First-principles data

CsSb (space group P41) was studied in HSEsol, where its magnetic moment equals 0.0 μB/atom.